CaBiPO6 (P312) | SevenNet-0 (machine-learned potential) | lowest optical phonon at the zone centre (negative if imaginary) 91.09 cm⁻¹
La2Mn3ZnGe4 (P-4m2) | SevenNet-l3i5 (machine-learned potential) | lowest optical phonon at the zone centre (negative if imaginary) 58.39 cm⁻¹
cubic Ni2CoSi (F-43m, No. 216) | hybrid DFT (HSE06) | lowest optical phonon at the zone centre (negative if imaginary) 202.7 cm⁻¹
ZrB12 (Fm-3m), +1.2% biaxial strain in the (111) plane | CHGNet 0.3.0 (machine-learned potential) | lowest optical phonon at the zone centre (negative if imaginary) -71.31 cm⁻¹
Hg3BeSTe3 (R3m) | DFT (r2SCAN) | lowest optical phonon at the zone centre (negative if imaginary) 14.72 cm⁻¹
Sc4SbTe3 (Pmm2) | DFT (PBEsol) | lowest optical phonon at the zone centre (negative if imaginary) 57.46 cm⁻¹
monoclinic BaSrSn2Se4 (P2/m, No. 10) | PET-MAD-S 1.6 (machine-learned potential) | lowest optical phonon at the zone centre (negative if imaginary) -36.95 cm⁻¹
tetragonal XeF4 (I4/m, No. 87), external pressure of 4 GPa | PBEsol+D3(BJ) | lowest optical phonon at the zone centre (negative if imaginary) 176.4 cm⁻¹
rhombohedral Ti2GaC (R3m, No. 160) | PET-OMAD-S (machine-learned potential) | lowest optical phonon at the zone centre (negative if imaginary) 110.6 cm⁻¹
trigonal GaAlP2 (P3m1, No. 156) | DFT (PBEsol) | lowest optical phonon at the zone centre (negative if imaginary) 52.96 cm⁻¹ | mean electronic relative permittivity 9.395 | long-wavelength refractive index (mean over directions) 3.065
orthorhombic AuMnZrS4 (Imma, No. 74) | PET-OMat-S (machine-learned potential) | lowest optical phonon at the zone centre (negative if imaginary) 32.55 cm⁻¹
monoclinic C6H14O5 (C2, No. 5), external pressure of 1.5 GPa | PET-OMat-S+D3(BJ) (machine-learned potential) | lowest optical phonon at the zone centre (negative if imaginary) 114.0 cm⁻¹